Calculated properties

ordered Hf0.5Zr0.5O2 (space group Pc), Si–W defect pair (SiHf–WHf), polar orthorhombic phase, Hf and Zr in alternate (001) planes, charge +1, spin 1/2, about C1 symmetry, nucleus: Zr with 7 O at 2.05 to 2.26 Å, 3.38 Å from the atom with the most spin by PBEsol on HSE06 geometries (remark: hardly checked against measurements for such a metal; the isotropic part is numerically unsure by about 3 MHz; the isotropic part lacks core polarization) → isotropic component of the ⁹¹Zr hyperfine tensor -21.4 MHz
monoclinic ZrO2 (space group P2_1/c), Nb–vacancy defect pair (NbZr–VO), charge 0, spin 1/2, on the O site with 4 Zr at a mean 2.21 Å, about C1 symmetry, nucleus: Zr with 7 O at 2.05 to 2.27 Å, 3.57 Å from the atom with the most spin by PBEsol on HSE06 geometries (remark: hardly checked against measurements for such a metal; the isotropic part is numerically unsure by about 3 MHz; the isotropic part lacks core polarization) → isotropic component of the ⁹¹Zr hyperfine tensor -4.64 MHz